harmonic transition-state theory on optB88-vdW//rev-vdW-DF2 run on H elimination from adsorbed SiH2I2 to adsorbed SiHI2 on Si-terminated RhSi(011) (MnP-type, lattice axes b < a < c) carrying 10.1 F/nm², in-plane cell area 1.58 nm² (remark: the same calculation in rev-vdW-DF2 missed its lab check on clean surfaces' barriers; the surface itself rearranges; the layer rearranges into a lower form than its reference; the layer has a lower arrangement that the search missed; the barrier may be too high, as the path starts above the reactants' lowest state; counts from the reactant's rearranged layer; the top may be too high, as its layer is in a higher form than the reactant's; may include a further rebuilding of the surface) finished: log10 of the forward rate coefficient in s⁻¹ at 200 °C = -9.4, log10 of the forward rate coefficient in s⁻¹ at 300 °C = -5.6, log10 of the forward rate coefficient in s⁻¹ at 400 °C = -2.9
r2SCAN+rVV10 run on Ta_n cluster (n = 2) adsorbed on a 1T-phase SnS2 monolayer, lowest-energy isomer located, incl. any surface reaction (remark: it reacts with the surface, and a lower structure may well be missing) finished: shortest Ta-Ta distance in the cluster = 2.96 angstrom, shortest distance to a surface S atom = 2.26 angstrom, net Bader charge of the cluster = 3.15 e, Hirshfeld-partitioned net spin moment on the supported cluster = 0.0 Bohr magnetons, cluster/support interaction energy with the isolated cluster kept at its adsorbed geometry (positive for attraction) = 13.62 eV